DFT results

C11H16ClN5O2 [Cc] / r²SCAN+rVV10 / average Bader volume of C 6.8 Å^3 / average Bader volume of H 6.2 Å^3 / average Bader volume of O 13.8 Å^3 / average Bader volume of N 13.8 Å^3 / average Bader volume of Cl 29.2 Å^3
La2Ir3Pd2B4 [Fmmm] / DFT-r2SCAN / formation energy from the elements -0.68 eV atom⁻¹
Mg5Ga [P-6m2] / DFT-r2SCAN / gallium 4s density of states at the Fermi energy per eV per gallium atom 0.10 / gallium 4p density of states at the Fermi energy per eV per gallium atom 0.33
Sc4Pt2In [P63/mmc] / DFT-r2SCAN / reflectivity at 450 nm 36 % / reflectivity at 550 nm 42 % / reflectivity at 633 nm 52 % / reflectivity at 650 nm 54 %
ZrNiIr2 [P4/mmm] / DFT-r2SCAN / real part of the relative permittivity at 633 nm 10 / ε2 at 633 nm 23
HfTiC2 [R-3m] / DFT-r2SCAN / bulk elastic modulus 250 GPa
Ti2Ru3As2 [R3m] / DFT-r2SCAN / average Bader volume of Ti 9.7 Å^3 / average Bader volume of Ru 16.8 Å^3 / average Bader volume of As 17.7 Å^3
NbCuAl2 [P4/mmm] / DFT-r2SCAN / closest Cu–Al contact distance 2.73 Å / closest Nb–Al contact distance 2.73 Å
Ag3FeF8 [P1] / r²SCAN+U / energy offset ΔE to the next same-spin valence band 0.30 eV
V2Ru [I4/mmm] / DFT-r2SCAN / number of 3d electrons per vanadium atom in filled states 3.9 / mean energy of the filled vanadium 3d states measured from the Fermi level -2.28 eV / number of 4d electrons per ruthenium atom in filled states 7.3 / mean energy of the filled ruthenium 4d states measured from the Fermi level -3.52 eV
AcNpN3 [R-3c] / r²SCAN shifted to the HSE06 gap / index of refraction at 589 nm for light polarized perpendicular to the c-axis 3.86 / index of refraction along c at a wavelength of 589 nm 3.79
Li8ZrO6 [R-3] / DFT-r2SCAN / non-SOC r2SCAN band gap 5.56 eV
Zr2Cr4Al3C3 [C2/c] / DFT-r2SCAN / number of 2p electrons per carbon atom in filled states 3.2 / mean energy of the filled carbon 2p states measured from the Fermi level -4.44 eV
Sn3O4 (tritin tetraoxide) [Pbam] / DFT-r2SCAN / shear elastic modulus 16.9 GPa / Young's modulus 44.6 GPa / Poisson's ratio 0.32 / crystal density 6.03 g cm⁻³ / bulk modulus of elasticity 16.1 GPa / elastic anisotropy (universal index) 18
Tl3Sc3USe8 [R-3m] / r²SCAN+rVV10 / average QTAIM charge of Tl 0.59 e / average QTAIM charge of Sc 1.80 e / average QTAIM charge of U 1.96 e / average QTAIM charge of Se -1.14 e
PbOs(PO4)2 [C2/m] / r²SCAN shifted to the HSE06 gap / zero-frequency electronic refractive index 1.96 / optical permittivity ε_opt 3.83 / index of refraction at 589 nm 2.19 / optical anisotropy Δn in the long-wavelength limit 0.065 / birefringence Δn at 589 nm 0.349 / direct-transition absorption onset at α = 1 × 10⁴ cm⁻¹ 2.13 eV